DFT results

GdNbO4 (space group C2/c, no. 15), ε_[010] = +2%, uniaxial by DFT (PBEsol) => longest distance from Gd to its first shell of neighbours 2.459 Å, mean transverse strain -0.431 %